{"formula": "hydroxylated monoclinic ZrO2(-111), with 4.5 bridging OH per nm²", "case": "O atom (bonded to H and C, and to Zr of the surface; donating an H bond to O) of intact adsorbed BuOH, coverage 0.75 per nm²", "xc": "r2SCAN+rVV10", "remark": "a bond of the surface opens", "bond length d(O-H) [Å]": 1.06, "bond length d(O-C) [Å]": 1.43, "bond length between adsorbate O and surface Zr [Å]": 2.23, "H···O distance of the donated hydrogen bond [Å]": 1.45, "height above the topmost non-hydrogen atom of the adsorbate-free surface [Å]": 0.5}
{"formula": "clean Cu2O(111) slab", "case": "O atom (bonded to H and C) of intact adsorbed HCOOH, coverage 0.81 per nm²", "xc": "r2SCAN+rVV10", "remark": "another termination may be more stable; the surface is metastable, as it has a lower form; partly dissociated, with a bond stretched by over 18%; includes a rearrangement of the slab", "bond length d(O-H) [Å]": 1.16, "bond length d(O-C) [Å]": 1.27, "height above the topmost non-hydrogen atom of the adsorbate-free surface [Å]": 2.1}
{"formula": "hydroxylated (0001) slab of hexagonal La2O3 (OH coverage: 10.0 nm⁻²)", "case": "surface O atom (bonded to H and 2 La, and to Zr of the adsorbate; 0.1 Å above the adsorbate-free surface's top heavy atom) beside the adsorbed product of the step O-H* + Zr(NMe2)4 → O-Zr(NMe2)3* + HNMe2, coverage 0.83 per nm²", "xc": "r2SCAN+rVV10", "remark": "one of several forms of this termination; the surface is metastable, as it has a lower form; the product may have lower forms", "bond length d(O-H) [Å]": 0.96, "bond length d(O-La) [Å]": 2.57, "surface–adsorbate O–Zr bond length [Å]": 2.25}
{"formula": "(001)-oriented monoclinic HfO2 after surface hydroxylation (7.6 × 10¹⁴ OH/cm² in bridging sites)", "case": "surface O atom (bonded to H and 2 Hf, and to Hf of the adsorbate; level with the adsorbate-free surface's top heavy atom) beside intact adsorbed Hf(NMe2)4, coverage 0.95 per nm²", "xc": "r2SCAN+rVV10", "remark": "at best metastable, as a reacted form is lower", "bond length d(O-H) [Å]": 0.97, "min. O-Hf bond distance [Å]": 2.21, "d_max(O–Hf) [Å]": 2.24, "surface–adsorbate O–Hf bond length [Å]": 2.38}
{"formula": "pristine Si0.5Ge0.5(100) with buckled dimers in a p(2×2) arrangement", "case": "O atom (bonded to H and O) of intact adsorbed H2O2, coverage 0.82 per nm²", "xc": "r2SCAN+rVV10", "remark": "one random arrangement of the alloy; at best metastable, as a reacted form is lower", "bond length d(O-H) [Å]": 0.99, "internuclear distance of the oxygen-oxygen bond [Å]": 1.47, "height above the topmost non-hydrogen atom of the adsorbate-free surface [Å]": 2.2}
{"formula": "OCH3-terminated α-cristobalite SiO2(101) (4.9 OCH3/nm²)", "case": "surface O atom (bonded to H and Si; donating an H bond to O; 1.2 Å below the adsorbate-free surface's top heavy atom) beside reacted H2O (split into CH4O (with CH3 from the slab, with no bond to the surface) and H (on O)), coverage 0.61 per nm²", "xc": "r2SCAN+rVV10", "remark": "other products may be lower", "bond length d(O-H) [Å]": 0.99, "bond length d(O-Si) [Å]": 1.61, "H···O distance of the donated hydrogen bond [Å]": 1.72}